Ga₃PdSc₄ in No. 25, Hf_Sc defect (next to 7 Ga), 1/16 substitution by r²SCAN -> unit cell dimension a 3.521 Å, unit cell dimension b 4.181 Å, lattice parameter c 10.45 Å, average distance from the dopant site to its 7 nearest neighbors 2.853 Å, relative change in mean atomic volume -0.431 %
CaMn4Al8 in I4/mmm by PBEsol (remark: not the ground state; doubtful) -> unit cell dimension a 8.733 Å, lattice parameter c 4.903 Å
Nb₃Ta₅C₈ in No. 166, Hf_Nb defect (site 2 of 2), x_Hf = 16.7% by r²SCAN -> unit cell dimension a 3.167 Å, lattice parameter c 62.07 Å, average distance from the dopant site to its 6 nearest neighbors 2.287 Å, relative change in mean atomic volume 0.589 %
Ni₃PtCa₂ in No. 166, Ba_Ca defect, 1/8 substitution by r²SCAN -> unit cell dimension a 5.123 Å, lattice parameter c 12.88 Å, average distance from the dopant site to its 16 nearest neighbors 3.125 Å, relative change in mean atomic volume 2.246 %
In₈Te₄Se₃S in No. 6 by r2SCAN+D3(BJ) -> unit cell dimension a 7.187 Å, unit cell dimension b 4.159 Å, lattice parameter c 17.35 Å
Ag₅Pt₃ in No. 123, Mg_Ag defect (site 2 of 3), 1/20 substitution by r²SCAN -> unit cell dimension a 2.820 Å, lattice parameter c 16.50 Å, average distance from the dopant site to its 12 nearest neighbors 2.860 Å, relative change in mean atomic volume -0.085 %
Cs2ThBrI5 in I4mm, Rb substituting for Cs, 1 in 8 by r²SCAN -> unit cell dimension a 8.598 Å, lattice parameter c 11.81 Å, average distance from the dopant site to its 12 nearest neighbors 4.241 Å, relative change in mean atomic volume -0.383 %
Cr₃GeC in No. 63 by PBEsol -> unit cell dimension a 2.841 Å, unit cell dimension b 10.12 Å, lattice parameter c 7.565 Å
MoW₂SiC₄ in No. 156 by r²SCAN -> unit cell dimension a 3.128 Å, lattice parameter c 11.44 Å
pyrochlore indium disilicate, Cd_Si defect, 1/8 substitution by HSE06 -> unit cell dimension a 9.557 Å, average distance from the dopant site to its 6 nearest neighbors 2.124 Å, relative change in mean atomic volume 4.471 %
Al₉Cu₄Ni₂ in No. 164 by r²SCAN -> unit cell dimension a 4.088 Å, lattice parameter c 14.69 Å
GaTa₂C MAX phase in No. 194, P_C defect, 1/8 substitution by r²SCAN -> unit cell dimension a 3.152 Å, lattice parameter c 13.52 Å, average distance from the dopant site to its 6 nearest neighbors 2.329 Å, relative change in mean atomic volume 2.686 %
CuMgBaAs₂ in No. 119, Ca_Mg defect, 1/5 substitution by r²SCAN -> unit cell dimension a 4.295 Å, lattice parameter c 12.77 Å, average distance from the dopant site to its 4 nearest neighbors 2.746 Å, relative change in mean atomic volume 2.183 %
SrAg2Si2 in I4/mmm, Cu substituting for Ag, 10% Cu by r²SCAN -> unit cell dimension a 4.371 Å, lattice parameter c 10.42 Å, average distance from the dopant site to its 4 nearest neighbors 2.502 Å, relative change in mean atomic volume -1.424 %
YK₃Cl₆ in No. 148, S_Cl defect, 1/24 substitution by HSE06 -> unit cell dimension a 7.862 Å, lattice parameter c 18.88 Å, mean separation between the doped site and its nearest neighbour (NN) 2.709 Å, relative change in mean atomic volume 0.494 %
Hf2Ti3Si4 in P21/c, Sc substituting for Hf, 1 in 8 by r²SCAN -> unit cell dimension a 6.789 Å, unit cell dimension b 6.785 Å, lattice parameter c 6.599 Å, average distance from the dopant site to its 7 nearest neighbors 2.815 Å, relative change in mean atomic volume 0.376 %
Ni₆Ti₅Mg in No. 12, Ag_Ti defect (site 2 of 3), 1/10 substitution by r²SCAN -> unit cell dimension a 7.339 Å, unit cell dimension b 12.66 Å, lattice parameter c 4.234 Å, average distance from the dopant site to its 8 nearest neighbors 2.798 Å, relative change in mean atomic volume -0.845 %
Pb3Zr2TiO9 in P3m1 by r²SCAN -> unit cell dimension a 5.787 Å, lattice parameter c 7.202 Å
ZnCuNiSr in No. 160, Mn_Ni defect, 1/8 substitution by r²SCAN -> unit cell dimension a 4.209 Å, lattice parameter c 15.79 Å, average distance from the dopant site to its 6 nearest neighbors 2.533 Å, relative change in mean atomic volume 1.603 %
AlGa₂In₄P₇ in No. 8 by r²SCAN -> unit cell dimension a 13.38 Å, unit cell dimension b 4.033 Å, lattice parameter c 12.14 Å
YMnGeO5 in P-1, Sb substituting for Ge, 1 in 4 by HSE06 -> unit cell dimension a 5.512 Å, unit cell dimension b 5.750 Å, lattice parameter c 7.021 Å, average distance from the dopant site to its 4 nearest neighbors 1.927 Å, relative change in mean atomic volume 2.775 %
MnSe in P4/nmm, In substituting for Mn, 1 in 16 by rVV10 -> unit cell dimension a 4.083 Å, lattice parameter c 5.474 Å, average distance from the dopant site to its 4 nearest neighbors 2.705 Å, relative change in mean atomic volume 1.770 %
Sb2Se3, sheet by PBEsol -> unit cell dimension a 4.131 Å, unit cell dimension b 12.89 Å, out-of-plane distance between the outermost atoms 3.073 Å
Ga₂Fe₃ in No. 166, Hg_Ga defect, 1/14 substitution by PBEsol -> unit cell dimension a 4.064 Å, lattice parameter c 12.82 Å, average distance from the dopant site to its 14 nearest neighbors 2.739 Å, relative change in mean atomic volume 1.661 %
Al₂Sc₃N₅ in No. 166, C_N defect (site 3 of 3), 1/20 substitution by r²SCAN -> unit cell dimension a 3.082 Å, lattice parameter c 37.36 Å, average distance from the dopant site to its 6 nearest neighbors 2.168 Å, relative change in mean atomic volume 0.696 %
KP2BiSe6 in P21, Ge substituting for Bi, 1 in 4 by HSE06 -> unit cell dimension a 7.033 Å, unit cell dimension b 8.123 Å, lattice parameter c 10.38 Å, relative change in mean atomic volume 1.628 %
Ga₂TaSr₃O₉ in No. 164 by r²SCAN -> unit cell dimension a 5.550 Å, lattice parameter c 6.856 Å
KAuBr6 in P-1 by r²SCAN -> unit cell dimension a 5.193 Å, unit cell dimension b 7.292 Å, lattice parameter c 7.743 Å
TlLi₃ in No. 225, Sn_Tl defect, 1/8 substitution by r²SCAN -> unit cell dimension a 6.630 Å
Sn₄PdRhCa₂ in No. 38, Cu_Rh defect, 1/4 substitution by PBEsol -> unit cell dimension a 7.406 Å, unit cell dimension b 4.365 Å, lattice parameter c 11.00 Å, average distance from the dopant site to its 9 nearest neighbors 2.907 Å, relative change in mean atomic volume 0.286 %
Ir₁₂Fe₃Mo in No. 123, Ni_Ir defect (site 4 of 5), x_Ni = 8.33% by PBEsol (remark: not the ground state) -> unit cell dimension a 3.774 Å, lattice parameter c 15.15 Å, average distance from the dopant site to its 12 nearest neighbors 2.664 Å, relative change in mean atomic volume -1.452 %
CuAg₃Co₃ in No. 160 by PBEsol -> unit cell dimension a 2.667 Å, lattice parameter c 45.65 Å